First-principles data

hexagonal ReTe2 [P63/mmc] by HSE03 → theoretical electronic band gap 0.00 eV
rhombohedral BaAuZn2 [R3m] by r2SCAN+SOC → theoretical electronic band gap 0.00 eV
monoclinic Cu2ZnSiSeSTe2 [Cm] by hybrid DFT (HSE06) → theoretical electronic band gap 1.05 eV
monoclinic Ta2W2Cu [C2/m] by HSE03+SOC → theoretical electronic band gap 0.00 eV
tetragonal Pt4S3O [I-42m] by DFT (PBEsol) (remark: doubtful: the gap is so narrow that the bands may be crossed or inverted) → theoretical electronic band gap 0.11 eV
monoclinic Mg4GeSe3S2 [Cm] by WC → theoretical electronic band gap 1.09 eV
As4Se3Te3 [Cm], -3% biaxial strain in the (100) plane by M08-SO → theoretical electronic band gap 2.42 eV [experiment: unstrained As2Se1.5Te1.5 (alloy, amorphous): optical gap = 0.94 eV (optical absorption edge)]
hexagonal HgS [P63mc] by HISS+SOC → theoretical electronic band gap 0.78 eV [experiment: HgS (α (cinnabar, hexagonal), P3121): band gap = 2.0 eV]
cubic IrAsTe [P213] by rev-vdW-DF2 → theoretical electronic band gap 0.84 eV
monoclinic CsRb2Bi3Te2SSe3 [Cm] by DD-RSH-CAM → theoretical electronic band gap 1.70 eV
tetragonal NbVAu2 [P4/mmm], +0.75% (110) biaxial strain by hybrid DFT (HSE06) → theoretical electronic band gap 0.00 eV
orthorhombic HfSi [Pnma], using the TiSi cell parameters by hybrid DFT (HSE06) → theoretical electronic band gap 0.00 eV
MgHf3ZrZn [I4/mmm] by DFT (PBEsol) → theoretical electronic band gap 0.00 eV
rhombohedral ScInN2 [R-3m], +2.4% (0001) biaxial strain by rSCAN → theoretical electronic band gap 2.29 eV
orthorhombic Hf6ScInN2 [Amm2] by HSE12 → theoretical electronic band gap 0.00 eV
Na2O [Pnma] by hybrid DFT (HSE06) → theoretical electronic band gap 3.49 eV